First-principles data

1. MgPdInSb3 (P4/nmm): r2SCAN+rVV10 magnetic moment 0.00 μ_B/atom
2. Ta7C (C2/m): DFT-r2SCAN volume 16.7 Å³ per atom